First-principles data

According to LDA, Ga₃Al₅N₈ in Cm, no. 8 has a lattice constant a of 20.86 Å, a lattice constant b of 3.118 Å and a lattice constant c of 5.391 Å.
At the PBEsol level, W substituting for Ta in TaNb2N3 in Amm2 (20% W) shows a density of states within about 0.4 eV of the Fermi level of 0.091 states/eV per atom.
At the r2SCAN level, the Cl(S) defect (next to 1 Ta and 2 W) in a sheet of TaWS₄ (Cl doping level: 12.5%) (remark: doubtful) shows a work function of 5.80 eV.
According to LDA, the (112̄0) surface plane of LiAlPI in R3m, no. 160 (4.2 Å thick layer) (remark: doubtful: the cells may differ in a second way, such as a distortion that only some of them made, so their differences needn't come from the stated change) has a computed smallest direct gap of 2.531 eV.